We ran HSE06 ΔSCF on r2SCAN+rVV10 geometries on a surface Zr atom (bonded to 7 O, and to F of the adsorbate; 1.4 Å below the adsorbate-free surface's top heavy atom) beside reacted CF2 (split into CF (on O and Zr) and F (on Zr)) on clean m-ZrO2(-111) (at a coverage of 0.75/nm²) (remark: its lab check passed, but had no case like this; its calibration, in a metal, may not carry over; other products may be lower; less sure for a transition metal in a compound) and found that its core-level Zr 3d5/2 binding energy (from the vacuum level of the adsorbate-free surface, calibrated to one measured line) is 186.52 eV.